DFT results

Si(100)-(2×1), with one NH2 and one H on each dimer, and every NH2 on the same side of the row, surface Si atom (bonded to H and 2 Si, and to F of the adsorbate; 1.6 Å below the adsorbate-free surface's top heavy atom) beside reacted F2 (split into 2 × F (on Si)), coverage 0.85 per nm² / r²SCAN+rVV10 (remark: other products may be lower) / bonded Si–H distance: 1.50 Å / interatomic distance between bonded Si atoms: 2.35 Å / d(Si–F_ads): 1.61 Å